{"compound": "fluorinated ZnO(101̄0) (wurtzite) with F at 11.9 per nm²", "system": "surface O atom (bonded to 3 Zn, and to Ga of the adsorbate; 1.6 Å below the adsorbate-free surface's top heavy atom) beside reacted GaMe3 (split into C2H6Ga (on F and O) and CH3 (on Zn)), areal coverage of 0.75 per square nanometer", "method": "r2SCAN on r2SCAN+rVV10 geometries", "remark": "the surface is metastable, as it has a lower form; other products may be lower", "Bader charge of O (ground state) [e]": -1.26, "Bader charge of O (with the core hole, counting its charge) [e]": -0.80}